Calculated properties

hexagonal Zr₂SiC [P6₃/mmc, #194], lattice fixed to that of Zr₂GaC by LDA → density of states within about 0.2 eV of the Fermi level 0.364 states/eV per atom
tetragonal MnCo₂Tl₃ [P4/mmm, #123] by WC → density of states within about 0.2 eV of the Fermi level 1.096 states/eV per atom, spin polarisation near the Fermi level -59.65 %, largest spin moment on one atom 3.835 μB
FeCo4Pd [P6/mmm] by rVV10 → density of states within about 0.2 eV of the Fermi level 0.864 states/eV per atom, spin polarisation near the Fermi level -68.09 %, shear modulus (Hill average) 67.21 GPa, Young's modulus (Hill average) 179.9 GPa, elastic constant C11 322.0 GPa, elastic constant C12 135.1 GPa
trigonal SrMgZn₂Ga₂ [P3̄m1, #164], lattice fixed to that of SrMgAg₂Ga₂ by r2SCAN → density of states within about 0.2 eV of the Fermi level 0.391 states/eV per atom
Ga3BN2P2 [P3m1], at 12 GPa by LDA+SOC → density of states within about 0.2 eV of the Fermi level 0.146 states/eV per atom
Nb7Mo [P4/mmm] by LDA → density of states within about 0.2 eV of the Fermi level 1.186 states/eV per atom
rhombohedral CoNiGe₂Si₂ [R3m, #160], +2% (0001) biaxial strain by r2SCAN → density of states within about 0.2 eV of the Fermi level 0.204 states/eV per atom, energy relative to the unstrained cell 8.963 meV/atom, mean in-plane stress, positive in tension 5.258 GPa
RhAuCu4 [Pmmm], +1.5% biaxial strain in the (001) plane by PBEsol → density of states within about 0.2 eV of the Fermi level 0.747 states/eV per atom, energy relative to the unstrained cell 3.086 meV/atom, mean in-plane stress, positive in tension 2.493 GPa
monoclinic Pd₅S [C2/m, #12] by HSE06 → density of states within about 0.2 eV of the Fermi level 0.433 states/eV per atom
trigonal Mo₂Se [P3̄m1, #164] by HSE06 → density of states within about 0.2 eV of the Fermi level 0.584 states/eV per atom
V2WFe [Fm-3m] by r2SCAN+rVV10 → density of states within about 0.2 eV of the Fermi level 0.400 states/eV per atom
tetragonal NpCuAsO [P4/nmm, #129] by LDA → density of states within about 0.2 eV of the Fermi level 1.405 states/eV per atom, spin polarisation near the Fermi level 93.97 %, largest spin moment on one atom 2.692 μB
hexagonal Hf₂Zr₂Al₃ [P6/mmm, #191], -1% (0001) biaxial strain by r2SCAN → density of states within about 0.2 eV of the Fermi level 0.484 states/eV per atom, energy relative to the unstrained cell 3.223 meV/atom, mean in-plane stress, positive in tension -2.581 GPa
tetragonal Pd₄Ag₂ZnHg [P4/mmm, #123] by LDA → density of states within about 0.2 eV of the Fermi level 0.260 states/eV per atom
orthorhombic Ta₂FeCo₂ [Immm, #71] by OFR2 → density of states within about 0.2 eV of the Fermi level 0.887 states/eV per atom, spin polarisation near the Fermi level 3.91 %, largest spin moment on one atom 1.955 μB
La4AsPTe2 [Pmm2] by optB88-vdW → density of states within about 0.2 eV of the Fermi level 0.328 states/eV per atom
orthorhombic Ga₅AsSe₄ [Immm, #71] by PBEsol → density of states within about 0.2 eV of the Fermi level 0.290 states/eV per atom
trigonal Nb₃CrAl₂C₂ [P3m1, #156] by HSE06 → density of states within about 0.2 eV of the Fermi level 0.301 states/eV per atom
tetragonal Ta₅Au₃ [P4/mmm, #123], lattice fixed to that of Zr₅Au₃ by PBEsol → density of states within about 0.2 eV of the Fermi level 1.347 states/eV per atom
cubic NaIn₃ [Pm3̄m, #221] by WC (remark: doubtful) → density of states within about 0.2 eV of the Fermi level 0.540 states/eV per atom, mean Fermi velocity 9.075 10⁵ m/s
rhombohedral ZnIrCl₆ [R3̄, #148] by BEEF-vdW → density of states within about 0.2 eV of the Fermi level 0.707 states/eV per atom
rhombohedral Sr₂Pt [R3̄m, #166] by HSE06 → density of states within about 0.2 eV of the Fermi level 0.298 states/eV per atom, mean Fermi velocity 4.590 10⁵ m/s
tetragonal ScNi₂Zn [P4/mmm, #123], lattice fixed to that of TiNi₂Zn by r2SCAN → density of states within about 0.2 eV of the Fermi level 0.465 states/eV per atom, mean Fermi velocity 4.601 10⁵ m/s, shear modulus (Hill average) 49.10 GPa, Young's modulus (Hill average) 135.5 GPa, elastic constant C11 208.1 GPa, elastic constant C12 189.1 GPa
rhombohedral diyttrium carbide [R3̄m, #166] by HSE06 → density of states within about 0.2 eV of the Fermi level 0.567 states/eV per atom, mean Fermi velocity 2.236 10⁵ m/s, shear modulus (Hill average) 36.81 GPa, Young's modulus (Hill average) 93.76 GPa, elastic constant C11 163.4 GPa, elastic constant C12 44.72 GPa
AuAg [P21/m], on the lattice of AuIn by optPBE-vdW → density of states within about 0.2 eV of the Fermi level 0.301 states/eV per atom
Pd2Pt2Al [I4/mmm] by WC → density of states within about 0.2 eV of the Fermi level 0.974 states/eV per atom
rhombohedral ScIn₂S₄ [R3̄m, #166] by MGGAC → density of states within about 0.2 eV of the Fermi level 0.448 states/eV per atom
ZrGaNi6 [P4/mmm] by HSE06 → density of states within about 0.2 eV of the Fermi level 0.392 states/eV per atom, shear modulus (Hill average) 78.50 GPa, Young's modulus (Hill average) 206.8 GPa, elastic constant C11 310.1 GPa, elastic constant C12 97.15 GPa, elastic constant C13 153.4 GPa
Ru2CuAl6 [C2/m] by r2SCAN → density of states within about 0.2 eV of the Fermi level 0.188 states/eV per atom
tetragonal La₄SnPbGe₄ [P4/m, #83] by HSE06 → density of states within about 0.2 eV of the Fermi level 0.288 states/eV per atom
orthorhombic VRuCoPd [Pmmm, #47] by PBEsol → density of states within about 0.2 eV of the Fermi level 0.855 states/eV per atom, mean Fermi velocity 3.261 10⁵ m/s, shear modulus (Hill average) 151.1 GPa, Young's modulus (Hill average) 381.6 GPa, Poisson's ratio (Hill average) 0.263, longitudinal speed of sound in a polycrystal 6.688 km/s
cubic TaMn₂Ga [Fm3̄m, #225] by r2SCAN+rVV10 → density of states within about 0.2 eV of the Fermi level 0.624 states/eV per atom, mean Fermi velocity 3.499 10⁵ m/s, spin polarisation near the Fermi level -2.40 %, largest spin moment on one atom 3.092 μB